First-principles data

With PET-OMAD-S (machine-learned potential), we obtain for TiHf₃N (Amm2) (remark: doubtful: the cell and its end members may not have kept one structure) a mixing energy relative to Ti₄N and Hf₄N in the Cmmm structure of 20.03 meV per atom.